First-principles data

Compound, System, Method, Zr-Cl bond length (bond that breaks during the reaction) [Å], Mayer bond index of the Zr-Cl bond that the reaction cleaves, B-Br bond length (bond that breaks during the reaction) [Å], Mayer bond index of the B-Br bond that the reaction cleaves, Separation of the zirconium and bromine atoms between which the reaction forms a bond [Å], Mayer bond order of the Zr–Br bond formed in the reaction
the transition state of the gas-phase ligand exchange ZrCl4 + BBr3 → ZrBrCl3 + BBr2Cl, "singlet path, step 1 of 2", ωB97X-D3(BJ), 2.42, 0.86, 1.98, 1.01, 2.88, 0.40